Calculated properties

| Crystal | Case | Theory | Remark | Result |
|---|---|---|---|---|
| GaN (0001) face bearing NH₃ on one in four first-layer Ga atoms and NH₂ on all the others, once it has adsorbed 7.6 HF/nm² | reaction HF(g) → HF(surface, split or whole), 1.05 nm² cell | RPBE//r2SCAN+rVV10 | not checked against measurements; the polar slab has an unscreened field | mean reaction energy (from zero up to this coverage) -1.20 eV; mean reaction energy (from 5.7 per nm² up to this coverage) -1.02 eV |
| O/Pd(111) with 22.9 O atoms nm⁻² adsorbed on the originally clean surface | reaction 1/2 O2(g) → O(surface), 0.79 nm² cell | RPBE//r2SCAN+rVV10 | r2SCAN+rVV10 missed its lab check; a rebuilt layer, which a real surface needn't reach; its electronic state is in doubt; r2SCAN+rVV10's magnetism here may be an artefact | mean reaction energy (from zero up to this coverage) -0.32 eV; mean reaction energy (from 15.3 per nm² up to this coverage) -0.32 eV |
| Cl-terminated Ge(100)-(2×1), one Cl per dimer atom, after substituting F for 0.8 Cl per nm² | reaction Cl(surface) + 1/2 F2(g) → F(surface) + 1/2 Cl2(g), 1.28 nm² cell | HSE06//r2SCAN+rVV10 | r2SCAN+rVV10 missed its lab check on metals | mean reaction energy (from zero up to this coverage) -1.59 eV |
| initially bare W(110), after adsorbing 4.7 Br per nm² | reaction HBr(g) → Br(surface) + 1/2 H2(g), 0.85 nm² cell | r2SCAN+rVV10 | this method missed its lab check | mean reaction energy (from zero up to this coverage) -2.36 eV |
| O/Nb(110) with 1.1 O atoms nm⁻² adsorbed on the originally clean surface | reaction O(g) → O(surface), 0.92 nm² cell | r2SCAN+rVV10 | this method missed its lab check | mean reaction energy (from zero up to this coverage) -7.99 eV |
| Si₀.₅Ge₀.₅(100)-(2×1), each dimer atom carrying one H, after 3.3 HCl per nm² have adsorbed | reaction HCl(g) → HCl(surface, split or whole), 1.23 nm² cell | RPBE//r2SCAN+rVV10 | r2SCAN+rVV10 missed its lab check on metals; a rebuilt layer, which a real surface needn't reach; one random arrangement of the alloy | mean reaction energy (from zero up to this coverage) -0.42 eV; mean reaction energy (from 2.4 per nm² up to this coverage) -0.02 eV |
| initially clean α-Al₂O₃(11̄02) surface with 4.1 O atoms per nm² each replaced by 2 Br | reaction O(surface) + 2 HBr(g) → 2 Br(surface) + H2O(g), 1.22 nm² cell | HSE06//r2SCAN+rVV10 | not checked against measurements; a rebuilt layer, which a real surface needn't reach | mean reaction energy (from zero up to this coverage) -0.76 eV; mean reaction energy (from 1.6 per nm² up to this coverage) -0.55 eV |
| initially unpassivated silicon (111), 2×2 adatom model with rest atoms, after adsorbing 1.3 bromine atoms per nm² | reaction Br(g) → Br(surface), 1.53 nm² cell | HSE06//r2SCAN+rVV10 | r2SCAN+rVV10 missed its lab check on metals | mean reaction energy (from zero up to this coverage) -3.41 eV |